crystal & space group & system & method & remark & result \\
\hline
amorphous indium gallium zinc oxide with an atomic ratio of In:Ga:Zn = 4:2:3 & - & H atom (neighbours Zn at 1.66 Å (which has 4 O), In at 2.01 Å (4 O); nearest O at 2.61 and 2.62 Å) at interstitial H (charge -1; as H on metal; nearest metals Zn at 1.7 Å, In at 2.0 Å, Zn at 2.4 Å, Ga at 3.2 Å and In at 3.2 Å) & HSE06 on r²SCAN geometries & such values missed their lab check, which had only other elements; a learned potential made the glass; usually not the lowest form at this charge & nuclear quadrupole coupling constant C_Q of ²H 0.061 MHz; quadrupolar asymmetry parameter ηQ 0.12 \\
hexagonal Laves phase Mg2Ca & - & crystal structure from r2SCAN & HSE06 + Boltzmann transport with a constant relaxation time & the same calculation in r2SCAN missed its lab check on Hall coefficients for a constant mean free path & weak-field ordinary Hall coefficient at 295 K with the magnetic field along the a axis 3.05 ×10⁻¹⁰ m³/C; weak-field ordinary Hall constant at 295 K for a c-axis field (positive if hole-like) 1.75 ×10⁻¹⁰ m³/C; ordinary Hall coefficient R0 in the weak-field limit at 295 K, averaged over directions (negative for electron-like carriers) 2.62 ×10⁻¹⁰ m³/C \\
electron-induced heterolytic cleavage SiHClBr2 → SiHClBr⁺ + Br⁻ in the gas phase & - & - & ωB97M-V//ωB97X-D3(BJ) & not checked against measurements & minimum energy thermochemically required for the reaction at 0 K 8.29 eV \\
amorphous InGaZnO4 with 6.9×10¹⁴ OH/cm² & - & reaction O-H* + Hf(NMe2)4 → O-Hf(NMe2)3* + HNMe2 (Hf(NMe2)4 = tetrakis(dimethylamido)hafnium) at a full inhibitor layer of (dimethylamino)trimethylsilane (bound by SiMe3(NMe2) + H* → SiC3H9* + C2H7N; 3.4 per nm²), less one molecule per cell,, 1.16 nm² of surface per supercell & r²SCAN+rVV10 & one patch of a glass that a learned potential made; the slab has a lower form & H–N distance of the forming or breaking bond in the activated complex 1.31 Å; Hf–O distance of the forming or breaking bond in the activated complex 2.35 Å; O–H distance of the forming or breaking bond in the activated complex 1.17 Å; Hf–N distance of the forming or breaking bond in the activated complex 2.23 Å \\
HfO2:Ba (Pca2₁, 3.12% cation-site substitution, 1.56% of O sites vacant for charge balance) & - & (111) film, -3% biaxial strain, Hf31BaO63 SQS cell, homogeneous polarization switching via Pbcm with O crossing the cation planes & HSE06 on r²SCAN+rVV10 geometries & not checked against measurements & activation barrier for ferroelectric switching 143.1 meV per formula unit \\
Ir & Fm-3m & O-O pair (O off-centre on a vacant Ir site), 108-site supercell, 2.29 Å apart, on lattice sites 2.72 Å apart, sharing no host neighbours, one O beside 2 Ir, one O beside 3 Ir & DFT (r2SCAN) & - & O displacement from the ideal lattice site (smaller of 2 distinct values) 1.18 Å; O displacement from the ideal lattice site (larger of 2 distinct values) 1.34 Å \\
oxygen vacancy with incorporated nitrogen near the interface between amorphous Al2O3 and the amorphous InGaZnO4 beneath it & - & 2.0 Å deep in a-Al2O3, measured from interface 1 & hybrid DFT (HSE06) & one site in one model; this method missed its lab check & one third of the trace of the 14N hyperfine tensor A, atom with the most spin, charge state +3 33.1 MHz \\
H2 adsorbed on Mo(110) precovered with 1.7 (Cp) per nm² & - & 1.75 nm² cell & r²SCAN+rVV10//rev-vdW-DF2 & the same calculation in rev-vdW-DF2 missed its lab check on clean surfaces & adsorbate binding energy (negative = attractive) -0.50 eV \\
OH-covered SiO2 (101) surface (α-cristobalite model) with 4.9 (Si-O)3Si-OH groups per nm² & - & etch step (*O)3Si(OH) + H2O(g) + H2O(g) → (*O)2Si(OH)2 + *OH + H2O(g) (H2O breaking the Si-O back bond, with a second H2O as the proton's relay), periodic surface cell, 1.63 nm² in area & r²SCAN+rVV10 & - & Si-O separation at the saddle point (bond formed in the reaction) 1.74 Å; O-H distance at the transition state (a bond that the reaction forms, shorter of two) 1.02 Å; O-H distance at the transition state (a bond that the reaction forms, longer of two) 1.28 Å; O-H distance at the transition state, a bond that the reaction breaks, shorter of two 1.16 Å; r‡(O-H), longer of two cleaved bonds 1.57 Å; silicon-oxygen distance in the transition-state geometry, for the bond that breaks 1.83 Å \\
reaction Ru(dmbd)(CO)2* → Ru(dmbd)(CO)* + CO* on Ru(0001) & - & dmbd: 2,3-dimethylbutadiene & r²SCAN+rVV10//rev-vdW-DF2 & the same calculation in rev-vdW-DF2 missed its lab check & forward activation barrier from the adsorbed reactant 0.50 eV \\
aqueous conversion of [Si(C3H3O4)(OH)3] (tetrahedral, singlet, ligand bound by 1 carboxyl O, protonated at carboxyl O) to [Si(C3H2O4)(OH)2] (tetrahedral, singlet, ligand bound by 2 carboxyl O) & - & balanced by liquid water; ligand, in any protonation state: malonate & LC-ωPBE-D3(BJ)/SMD//B3LYP-D4 with no outer waters & not checked against measurements & Gibbs energy change under standard-state conditions at 25 °C 10.7 kJ/mol \\
C & Fd-3m & F on C's site, charge +2, spin 1/2, about C3v symmetry, nucleus: C with 4 C at 1.53 to 1.55 Å, 2.53 Å from the atom with the most spin, mean of 3 alike, the lower in isotropic coupling's size of 2 such & hybrid DFT (HSE06) & - & isotropic HFCC for ¹³C 10.0 MHz; dipolar part of the ¹³C hyperfine interaction, (A∥ − A_iso)/2 0.82 MHz; integrated spin magnetization in the atom's Voronoi volume 0.006 electrons; s contribution to the site's PAW-sphere spin magnetisation 0.001 electrons; net p-electron spin within the atom's projector augmented-wave sphere 0.002 electrons \\
HfO2 on SiO2 on Si(110) & - & Si dangling bond (backed by three Si, a centre of the Pb family) near the interface, 0.7 Å into the Si from interface 1, the upper (110) face of Si against SiO2, total charge 0, reaction: Si• + H2 → Si-H + H & hybrid DFT (HSE06) & one path at one site in one model; an end point may not be fully relaxed; this method missed its lab check & barrier for the forward reaction 1.01 eV; reverse barrier 0.06 eV; ΔE = E_final − E_initial 0.94 eV \\
H/Si(111) at 1 ML coverage (one H atop each surface Si) & - & band of the umbrella of CH3 bonded to N (mixed with the antisymmetric deformation of CH3 bonded to N; 3 modes per cell) at the reacting site after the step Si-H* + Hf(NEtMe)4 → Si-Hf(NEtMe)3* + HNEtMe, computational cell 1.2 nm² in area & DFT (PBEsol) & not checked against measurements; the product may have lower forms & IR intensity per cell with the field normal to the surface 3.2 km/mol \\
an isolated pair of neutral Ar and Ga atoms & - & lowest electronic state found, relative to the separate atoms & scalar-relativistic ωB97M-V & not checked against measurements & potential energy of interaction with the atoms 0.5 Å apart 1086.2 eV; potential energy of interaction with the atoms 0.6 Å apart 586.9 eV; potential energy of interaction with the atoms 0.7 Å apart 336.8 eV; potential energy of interaction with the atoms 0.8 Å apart 208.3 eV; potential energy of interaction with the atoms 0.9 Å apart 136.2 eV; potential energy of interaction with the atoms 1 Å apart 91.63 eV \\
CN adlayer on the Si-terminated WSi2(112) surface (tetragonal phase) & - & slab area 1.24 × 10⁻¹⁴ cm² per cell & rev-vdW-DF2 & the surface itself rearranges & work function Φ at 4.8 nm⁻² 6.82 eV; average Bader charge per adsorbate at a coverage of 4.8 nm⁻² -0.98 e; work function Φ at 9.6 nm⁻² 7.44 eV; average Bader charge per adsorbate at a coverage of 9.6 nm⁻² -1.28 e \\
Gd-doped tetragonal (P42/nmc) Hf0.5Zr0.5O2 with Gd on 6.25% of cation sites and compensating vacancies on 1.56% of O sites & - & lattice-matched to the polar phase's (001) plane under -3% biaxial strain, own minimum-energy orientation, cation disorder from a single Hf15Zr15Gd2O63 SQS & DFT (r2SCAN) & not checked against measurements & smallest pseudocubic lattice constant 4.918 Å; intermediate pseudocubic lattice parameter 5.126 Å; longest cell edge in the pseudocubic setting 5.258 Å \\
Heusler InNi2Mg & - & - & RPBE + Boltzmann transport & the same calculation in r2SCAN missed its lab check & ρph(295 K) 7.11 μΩ cm; ρph(373 K) 9.13 μΩ cm; ρph(673 K) 16.8 μΩ cm \\
Ag & Fm-3m & free-standing 0.47 nm thick (111) film, 2 atomic layers, 300 K, current along [10-1] & DFT (r2SCAN) & not checked against measurements & ballistic electrical conductance per unit width with a rigid -0.2 eV shift of the Fermi level 5.60 G₀/nm; ballistic electrical conductance per unit width with a rigid -0.1 eV shift of the Fermi level 5.84 G₀/nm; ballistic electrical conductance per unit width with a rigid +0.1 eV shift of the Fermi level 6.03 G₀/nm; ballistic electrical conductance per unit width with a rigid +0.2 eV shift of the Fermi level 5.95 G₀/nm \\
a 4-atom Ru cluster on bare wurtzite ZnO(10-10) & - & unreacted with the surface & HSE06+D3(BJ)//r²SCAN+rVV10 & the same calculation in r2SCAN+rVV10 missed its lab check; the program warned about an electronic state; its magnetic state differs between methods & energy of the heaped or upright form less the flat-lying form -0.02 eV \\
near-interface oxygen vacancy in a-Al2O3/a-InGaZn4O7 & - & mixed Al/In/Zn coordination (1/1/1), 0.2 Å inside a-InGaZn4O7 from interface 2 & hybrid DFT (HSE06) & one site in one model; shallow levels aren't counted; a lower structure may be missing & energetically favored charge state with the Fermi level at the top of the valence band of amorphous InGaZn4O7 2 e; charge state of lowest formation energy at the conduction band minimum of amorphous InGaZn4O7 0.00 e \\
the aqueous cleavage of the Si-Si bond of Si(SiH3)(OH)2-SiH3 (a cluster model of silicon) by water & - & 3 further explicit waters, in pure water, direct path with no adduct & ωB97M-V/SMD//B3LYP-D4 & this method missed its lab check & activation free energy at 25 °C (largest rise from the reactants or any earlier minimum) 86.9 kJ/mol; log10 k (Eyring, per bond, k in s⁻¹, 25 °C, pure water) -2.4 \\
2H-WS2 (monolayer, free-standing), defect: CH2_S & - & - & rev-vdW-DF2 & - & stable charge state at midgap Fermi level 0.00 e \\
InMe3 adsorbed on chlorinated rutile TiO2(110), with 2.6 terminal Cl and 2.6 bridging Cl per nm² & - & undissociated, 0.87 molecules/nm² & r²SCAN+rVV10 & partly dissociated, with a bond stretched by over 18%; at best metastable, as a reacted form is lower in r2SCAN+rVV10 & shortest bond length between an In atom of the adsorbate and an Cl atom of the surface 2.58 Å; shortest bond length between an C atom of the adsorbate and an Ti atom of the surface 2.13 Å; largest adsorption-induced change in In-C bond length 0.533 Å \\